rhombohedral InAlTe2(11-20) slab (space group R3m), 8.1-Å-thick slab by HSE06 hybrid DFT (remark: doubtful: this k-mesh is coarse for a metal) => conduction band minimum below the vacuum level 4.5 eV
monoclinic Hf3Ti2Se10 (space group C2/m) by PET-OMAD-S (machine-learned potential) (remark: doubtful: it includes the strain energy of another functional's geometry) => E_f -1.2 eV/atom